DFT results

A phosphorus dopant on a nitrogen site (P_N) (next to 3 Ti and 3 Zr) in rhombohedral ZrTiV2N4 (R-3m) (dopant: P, 4.17%) was studied in optB88-vdW (remark: doubtful: the cells may differ in a second way, such as a distortion that only some of them made, so their differences needn't come from the stated change), where its electronic density of states near the Fermi level (within about 0.4 eV) equals 0.576 states/eV per atom.
Within vdW-DF-C09, a phosphorus dopant on an oxygen site (P_O) in cubic IrO2 (Pa-3) (1 out of 16) is found to have an electronic density of states near the Fermi level (within about 0.4 eV) of 0.589 states/eV per atom.
An aluminum dopant on a copper site (Al_Cu) (site 2 of 2) in orthorhombic Cu3SbS4 (Pmn21) (1 out of 12) was studied in PBEsol, where its electronic density of states near the Fermi level (within about 0.4 eV) equals 0.406 states/eV per atom.
An iron dopant on a chromium site (Fe_Cr) in tetragonal KCr4O8 (I4/m) (dopant: Fe, 25%) was studied in LDA+U, where its electronic density of states near the Fermi level (within about 0.4 eV) equals 0.278 states/eV per atom, its spin polarisation near the Fermi level equals 99.97 %, its net magnetic moment of the simulation cell (spin only) equals 11 Bohr magnetons and its maximum local spin moment equals 3.776 Bohr magnetons.
rhombohedral Co3Pd2CuSe8 (R3m) was studied in r2SCAN, where its electronic density of states near the Fermi level (within about 0.4 eV) equals 0.417 states/eV per atom.
tetragonal AgNi5Te8 (I-4m2) was studied in TM, where its electronic density of states near the Fermi level (within about 0.4 eV) equals 0.649 states/eV per atom.
Within LDA, orthorhombic Ti2NbRuAl4 (Pmmm) is found to have an electronic density of states near the Fermi level (within about 0.4 eV) of 0.656 states/eV per atom.
Within PBEsol, a hafnium dopant on a nickel site (Hf_Ni) in tetragonal Ni2B (I4/mcm) (1 out of 16) is found to have an electronic density of states near the Fermi level (within about 0.4 eV) of 0.526 states/eV per atom.